Calculated properties

CsK3Ag4O4 in Imm2; GGA-PBEsol; average bond length from K to its 4 closest atoms: 2.767 angstrom